DFT results

In₃Al₂As₅ [I4̄m2], constrained to the In₃Al₂P₅ lattice by DFT-LDA => calculated Eg^dir 0.831 eV
Y₂ZrAg₃ [P3̄m1], constrained to the Y₂ZrRh₃ lattice by N12 => DOS near EF (about ±0.2 eV) 1.065 states/eV per atom
In₂C₃N₆ [C2/m], +1.5% uniaxial strain parallel to [100] by evGW0@PBEsol => calculated Eg^dir 3.225 eV
manganese metastannate [R3̄], constrained to the MgSnO₃ lattice by rigid-ion Morse (force field) => lowest Γ-point phonon frequency excluding acoustic modes (imaginary reported as negative) 169.2 cm^-1